Calculations on AlZnScC₂ [P4̄m2] (at 4 GPa) with MACE-MPA-0 (machine-learned potential) (remark: without LO-TO splitting) yield a highest phonon wavenumber at q = 0 (without LO–TO splitting) of 590 cm-1.
Calculations on magnesium plumbide [Fm3̄m] with vdW-DF2 (remark: without LO-TO splitting) yield a highest phonon wavenumber at q = 0 (without LO–TO splitting) of 195 cm-1.
Calculations on TlNaF2 [R-3m] with SevenNet-0+D3(BJ) (machine-learned potential) (remark: without LO-TO splitting) yield a highest phonon wavenumber at q = 0 (without LO–TO splitting) of 266 cm-1.
With rigid-ion Morse (force field), we obtain for Ti₃SrBa₂O₉ [Amm2] (remark: doubtful; without LO-TO splitting) a highest phonon wavenumber at q = 0 (without LO–TO splitting) of 694 cm-1.
With GFN1-xTB (tight binding), we obtain for In₄BP₅ [Cm] (remark: without LO-TO splitting) a highest phonon wavenumber at q = 0 (without LO–TO splitting) of 638 cm-1.
Calculations on R8 silicon [R3̄] (biaxially strained by +1% in the (0001) plane) with spline MEAM (force field) (remark: doubtful: this method may have relaxed the cell to another structure than the given one; without LO-TO splitting) yield a highest phonon wavenumber at q = 0 (without LO–TO splitting) of 549 cm-1. Measurements on unstrained Si (diamond, Fd-3m) find a highest zone-centre phonon of 15.56 THz (Raman spectroscopy).
With PET-MAD-S 1.6 (machine-learned potential), we obtain for B2 nickel monoaluminide (biaxially strained by -1.6% in the (110) plane) (remark: without LO-TO splitting) a highest phonon wavenumber at q = 0 (without LO–TO splitting) of 335 cm-1.
With DFT (PBEsol), we obtain for sodium bismuth sulfide [R3̄m] (biaxially strained by -1.6% in the (0001) plane) (remark: without LO-TO splitting) a highest phonon wavenumber at q = 0 (without LO–TO splitting) of 260 cm-1.
With PET-OMAD-S (machine-learned potential), we obtain for HgIn [R-3m] (+2.4% biaxial strain in the (0001) plane, other dimensions held) (remark: without LO-TO splitting) a highest phonon wavenumber at q = 0 (without LO–TO splitting) of 118 cm-1.
With SevenNet-0 (machine-learned potential), we obtain for Mo2Pt2Cu [I4mm] (remark: without LO-TO splitting) a highest phonon wavenumber at q = 0 (without LO–TO splitting) of 233 cm-1.
With DFT (PBE), we obtain for NbZrSr₂O₆ [P4/mmm] (remark: without LO-TO splitting) a highest phonon wavenumber at q = 0 (without LO–TO splitting) of 736 cm-1.
With SevenNet-0 (machine-learned potential), we obtain for TiSiC₂ [P3m1] (remark: without LO-TO splitting) a highest phonon wavenumber at q = 0 (without LO–TO splitting) of 817 cm-1.
With DFT (PBEsol), we obtain for NiFe [P4/mmm] (same cell size and shape as FePd) (remark: without LO-TO splitting) a highest phonon wavenumber at q = 0 (without LO–TO splitting) of 186 cm-1.
With optB88-vdW, we obtain for a nanosheet of WMoTe₄ (remark: without LO-TO splitting) a highest phonon wavenumber at q = 0 (without LO–TO splitting) of 272 cm-1.
Calculations on NbSiC₂ [P3m1] with MACE-MPA-0 (machine-learned potential) (remark: without LO-TO splitting) yield a highest phonon wavenumber at q = 0 (without LO–TO splitting) of 700 cm-1.
With PET-MAD-S 1.6 (machine-learned potential), we obtain for Sc6InN7 [Immm] (remark: without LO-TO splitting) a highest phonon wavenumber at q = 0 (without LO–TO splitting) of 653 cm-1.